Simulation summary

formula; space group; system; theory; EA [eV]
(11-20)-oriented rhombohedral ordered Ga0.5Al0.5N surface; R3m, #160; d_slab = 6.3 Å; r²SCAN; 3.47